First-principles data

Co [P6_3/mmc], free-standing (0001) slab, 1.19 nm thick,, 6-atomic-layer slab, ordered Cl adsorption on the top side at a coverage of 9.6 × 10¹⁴ atoms/cm² / RPBE on rescaled PBEsol geometries (remark: not checked against measurements; the adsorbed atoms are so close that they probably repel and overlap) / adsorption energy per Cl atom relative to ½ Cl2 (negative = bound, no ZPE): -0.67 eV
WSi2 [I4/mmm], free-standing (110) slab, 1.14 nm thick,, 5-atomic-layer slab, ordered Cl adsorption on the top side at a coverage of 5.6 × 10¹⁴ atoms/cm² / RPBE on rescaled r2SCAN geometries (remark: not checked against measurements) / adsorption energy per Cl atom relative to ½ Cl2 (negative = bound, no ZPE): -1.92 eV